Simulation summary

Compound	Space group	Method	Result
Pd5SnTe	#123	DFT (r2SCAN)	unscreened Drude plasma energy 4.94 eV; −Re(ε)/Im(ε) at a wavelength of 633 nm 0.59; absorptance averaged over the solar spectrum in the opaque limit 38 %; daylight transmittance of a 10 nm film 33 %; spectral extent of optical hyperbolicity 0.00 eV; absorptive part ε2 of the interband dielectric function averaged from 800 to 2500 nm 33
Ta6NiGa2	#189	DFT (r2SCAN)	unscreened Drude plasma energy 3.08 eV; smallest principal Drude plasma energy ħω_p 1.67 eV; lowest plasmon energy 20.35 eV; absorptance averaged over the solar spectrum in the opaque limit 43 %; daylight transmittance of a 10 nm film 19 %; spectral extent of optical hyperbolicity 0.00 eV
TaPt8	#139	DFT (r2SCAN)	unscreened Drude plasma energy 5.88 eV; smallest principal Drude plasma energy ħω_p 5.76 eV; −Re(ε)/Im(ε) at a wavelength of 633 nm 0.24; absorptance averaged over the solar spectrum in the opaque limit 32 %; daylight transmittance of a 10 nm film 16 %; spectral extent of optical hyperbolicity 0.00 eV
Sc5CuGa4	#123	DFT (r2SCAN)	unscreened Drude plasma energy 3.06 eV; smallest principal Drude plasma energy ħω_p 2.24 eV; lowest plasmon energy 14.08 eV; absorptance averaged over the solar spectrum in the opaque limit 44 %; daylight transmittance of a 10 nm film 21 %; spectral extent of optical hyperbolicity 0.00 eV
Sc4C2AsS	#187	DFT (r2SCAN)	unscreened Drude plasma energy 3.64 eV; smallest principal Drude plasma energy ħω_p 0.25 eV; lowest plasmon energy 19.08 eV; threshold photon energy ħω_ib for interband absorption 0.40 eV; absorptance averaged over the solar spectrum in the opaque limit 57 %; daylight transmittance of a 10 nm film 35 %
RaRh4O8	R-3m	DFT (r2SCAN)	unscreened Drude plasma energy 1.49 eV; smallest principal Drude plasma energy ħω_p 0.14 eV; lowest plasmon energy 6.76 eV; absorptance averaged over the solar spectrum in the opaque limit 81 %; daylight transmittance of a 10 nm film 87 %; spectral extent of optical hyperbolicity 0.32 eV
IrZn8	#139	DFT (r2SCAN)	unscreened Drude plasma energy 7.32 eV; smallest principal Drude plasma energy ħω_p 7.20 eV; lowest plasmon energy 13.86 eV; −Re(ε)/Im(ε) at a wavelength of 633 nm 0.86; absorptance averaged over the solar spectrum in the opaque limit 28 %; daylight transmittance of a 10 nm film 24 %
BaSrPt4	#216	DFT (r2SCAN)	unscreened Drude plasma energy 3.89 eV; lowest plasmon energy 11.51 eV; −Re(ε)/Im(ε) at a wavelength of 633 nm 0.17; absorptance averaged over the solar spectrum in the opaque limit 44 %; daylight transmittance of a 10 nm film 22 %; absorptive part ε2 of the interband dielectric function averaged from 800 to 2500 nm 23
Hf3InCN	#164	DFT (r2SCAN)	unscreened Drude plasma energy 2.99 eV; smallest principal Drude plasma energy ħω_p 1.47 eV; lowest plasmon energy 15.52 eV; absorptance averaged over the solar spectrum in the opaque limit 45 %; daylight transmittance of a 10 nm film 24 %; spectral extent of optical hyperbolicity 0.00 eV
Mg2PdIn	#123	DFT (r2SCAN)	unscreened Drude plasma energy 7.11 eV; lowest plasmon energy 11.84 eV; −Re(ε)/Im(ε) at a wavelength of 633 nm 1.6; absorptance averaged over the solar spectrum in the opaque limit 21 %; daylight transmittance of a 10 nm film 26 %; spectral extent of optical hyperbolicity 0.00 eV
Sc2MgCu3	#164	DFT (r2SCAN)	unscreened Drude plasma energy 4.01 eV; lowest plasmon energy 12.91 eV; −Re(ε)/Im(ε) at a wavelength of 633 nm 0.76; absorptance averaged over the solar spectrum in the opaque limit 35 %; daylight transmittance of a 10 nm film 51 %; spectral extent of optical hyperbolicity 0.00 eV
TiAgAu2	#123	DFT (r2SCAN)	unscreened Drude plasma energy 5.66 eV; smallest principal Drude plasma energy ħω_p 5.21 eV; lowest plasmon energy 10.29 eV; −Re(ε)/Im(ε) at a wavelength of 633 nm 0.53; absorptance averaged over the solar spectrum in the opaque limit 36 %; daylight transmittance of a 10 nm film 33 %
La4Co2Ni	#122	DFT (r2SCAN)	unscreened Drude plasma energy 1.59 eV; smallest principal Drude plasma energy ħω_p 1.35 eV; lowest plasmon energy 10.28 eV; −Re(ε)/Im(ε) at a wavelength of 633 nm 0.32; absorptance averaged over the solar spectrum in the opaque limit 37 %; daylight transmittance of a 10 nm film 18 %
delta-Ni2Al3	P-3m1	DFT (r2SCAN)	unscreened Drude plasma energy 5.37 eV; smallest principal Drude plasma energy ħω_p 4.49 eV; lowest plasmon energy 17.48 eV; absorptance averaged over the solar spectrum in the opaque limit 47 %; daylight transmittance of a 10 nm film 33 %; spectral extent of optical hyperbolicity 0.00 eV
Y2AgAu6	#12	DFT (r2SCAN)	unscreened Drude plasma energy 4.45 eV; smallest principal Drude plasma energy ħω_p 3.64 eV; lowest plasmon energy 11.13 eV; −Re(ε)/Im(ε) at a wavelength of 633 nm 0.28; absorptance averaged over the solar spectrum in the opaque limit 40 %; daylight transmittance of a 10 nm film 34 %
Au2InSn	#59	DFT (r2SCAN)	unscreened Drude plasma energy 6.36 eV; smallest principal Drude plasma energy ħω_p 5.83 eV; lowest plasmon energy 10.01 eV; −Re(ε)/Im(ε) at a wavelength of 633 nm 0.88; absorptance averaged over the solar spectrum in the opaque limit 23 %; daylight transmittance of a 10 nm film 17 %
Cu6AlSn	P-6m2	DFT (r2SCAN)	unscreened Drude plasma energy 7.86 eV; smallest principal Drude plasma energy ħω_p 7.68 eV; lowest plasmon energy 14.65 eV; −Re(ε)/Im(ε) at a wavelength of 633 nm 1.3; absorptance averaged over the solar spectrum in the opaque limit 25 %; daylight transmittance of a 10 nm film 40 %
NaCaRh4Ge4	#123	DFT (r2SCAN)	unscreened Drude plasma energy 4.18 eV; smallest principal Drude plasma energy ħω_p 3.82 eV; lowest plasmon energy 14.90 eV; absorptance averaged over the solar spectrum in the opaque limit 47 %; daylight transmittance of a 10 nm film 29 %; spectral extent of optical hyperbolicity 0.00 eV
Ca2Ag2Au	#12	DFT (r2SCAN)	unscreened Drude plasma energy 3.89 eV; smallest principal Drude plasma energy ħω_p 3.78 eV; lowest plasmon energy 8.97 eV; −Re(ε)/Im(ε) at a wavelength of 633 nm 0.57; absorptance averaged over the solar spectrum in the opaque limit 34 %; daylight transmittance of a 10 nm film 36 %
Sc2Mg2Rh	#139	DFT (r2SCAN)	unscreened Drude plasma energy 3.98 eV; smallest principal Drude plasma energy ħω_p 2.99 eV; lowest plasmon energy 11.63 eV; −Re(ε)/Im(ε) at a wavelength of 633 nm 0.36; absorptance averaged over the solar spectrum in the opaque limit 39 %; daylight transmittance of a 10 nm film 30 %
MgZr2	#166	DFT (r2SCAN)	unscreened Drude plasma energy 3.46 eV; smallest principal Drude plasma energy ħω_p 1.63 eV; lowest plasmon energy 15.07 eV; −Re(ε)/Im(ε) at a wavelength of 633 nm 0.19; absorptance averaged over the solar spectrum in the opaque limit 39 %; daylight transmittance of a 10 nm film 19 %
hafnium tin carbide MAX phase	-	DFT (r2SCAN)	unscreened Drude plasma energy 5.27 eV; smallest principal Drude plasma energy ħω_p 3.88 eV; lowest plasmon energy 18.11 eV; absorptance averaged over the solar spectrum in the opaque limit 46 %; daylight transmittance of a 10 nm film 28 %; spectral extent of optical hyperbolicity 0.00 eV
CaHgSn	#186	DFT (r2SCAN)	unscreened Drude plasma energy 1.63 eV; smallest principal Drude plasma energy ħω_p 1.19 eV; lowest plasmon energy 11.20 eV; absorptance averaged over the solar spectrum in the opaque limit 44 %; daylight transmittance of a 10 nm film 9 %; spectral extent of optical hyperbolicity 0.00 eV
CuAl2Se4	#121	DFT (r2SCAN)	unscreened Drude plasma energy 2.53 eV; smallest principal Drude plasma energy ħω_p 1.32 eV; lowest plasmon energy 1.26 eV; optical transparency window width ΔE above the plasmon 0.00 eV; absorptance averaged over the solar spectrum in the opaque limit 75 %; daylight transmittance of a 10 nm film 90 %
ScRh4Zn3	#166	DFT (r2SCAN)	unscreened Drude plasma energy 5.38 eV; smallest principal Drude plasma energy ħω_p 5.22 eV; absorptance averaged over the solar spectrum in the opaque limit 41 %; daylight transmittance of a 10 nm film 29 %; spectral extent of optical hyperbolicity 0.00 eV; absorptive part ε2 of the interband dielectric function averaged from 800 to 2500 nm 24
BaRh2Al3	#63	DFT (r2SCAN)	unscreened Drude plasma energy 3.20 eV; smallest principal Drude plasma energy ħω_p 2.99 eV; lowest plasmon energy 12.11 eV; −Re(ε)/Im(ε) at a wavelength of 633 nm 0.38; absorptance averaged over the solar spectrum in the opaque limit 43 %; daylight transmittance of a 10 nm film 35 %
Sc2AgZn2	#127	DFT (r2SCAN)	unscreened Drude plasma energy 4.17 eV; smallest principal Drude plasma energy ħω_p 3.40 eV; lowest plasmon energy 12.20 eV; −Re(ε)/Im(ε) at a wavelength of 633 nm 0.44; absorptance averaged over the solar spectrum in the opaque limit 41 %; daylight transmittance of a 10 nm film 34 %
AgZn4Ga	F-43m	DFT (r2SCAN)	unscreened Drude plasma energy 6.85 eV; lowest plasmon energy 11.96 eV; −Re(ε)/Im(ε) at a wavelength of 633 nm 0.94; absorptance averaged over the solar spectrum in the opaque limit 18 %; daylight transmittance of a 10 nm film 12 %; absorptive part ε2 of the interband dielectric function averaged from 800 to 2500 nm 96
Cs4Au3	#220	DFT (r2SCAN)	unscreened Drude plasma energy 1.34 eV; lowest plasmon energy 1.77 eV; optical transparency window width ΔE above the plasmon 0.00 eV; absorptance averaged over the solar spectrum in the opaque limit 79 %; daylight transmittance of a 10 nm film 94 %; absorptive part ε2 of the interband dielectric function averaged from 800 to 2500 nm 5.9
V3Ru4Cu	#166	DFT (r2SCAN)	unscreened Drude plasma energy 2.44 eV; lowest plasmon energy 10.67 eV; absorptance averaged over the solar spectrum in the opaque limit 34 %; daylight transmittance of a 10 nm film 8 %; spectral extent of optical hyperbolicity 0.00 eV; absorptive part ε2 of the interband dielectric function averaged from 800 to 2500 nm 58
ScWB4	#191	DFT (r2SCAN)	unscreened Drude plasma energy 6.13 eV; smallest principal Drude plasma energy ħω_p 5.40 eV; lowest plasmon energy 22.50 eV; −Re(ε)/Im(ε) at a wavelength of 633 nm 0.06; absorptance averaged over the solar spectrum in the opaque limit 39 %; daylight transmittance of a 10 nm film 22 %
TiCrB4	#191	DFT (r2SCAN)	unscreened Drude plasma energy 3.76 eV; smallest principal Drude plasma energy ħω_p 3.70 eV; lowest plasmon energy 23.83 eV; absorptance averaged over the solar spectrum in the opaque limit 44 %; daylight transmittance of a 10 nm film 24 %; spectral extent of optical hyperbolicity 0.00 eV